DFT results

Compound, Space group, Case, Functional, Result
Hf5ZrZn6, Cmmm, -, r²SCAN, magnetic moment per atom 0.00 μB/atom
Ti7C6, R-3m, -, r²SCAN, crystal density 4.77 g/cm³; energy above the convex hull of competing phases 69 meV/atom; cohesive energy Ec 6.95 eV per atom; DOS at the Fermi level 0.20 per eV per atom
Si5C5H2, P3m1, -, r2SCAN+rVV10, magnetic moment per atom 0.00 μB/atom
Zn7PtTa16O48, C2/m, (110) surface, r²SCAN, surface energy σ 1.01 J/m²
KLiIn2S4, I-42m, -, r2SCAN+rVV10, magnetic moment per atom 0.00 μB/atom
Zr2O3I2, C2/m, (001) surface, r²SCAN, VBM depth below vacuum 5.59 eV
Zn2Ga2S5, C2, (32-1) surface, r²SCAN, surface energy σ 0.59 J/m²
CuCrO4, Cmcm, (112) surface, r2SCAN+U+rVV10, surface energy σ 0.58 J/m²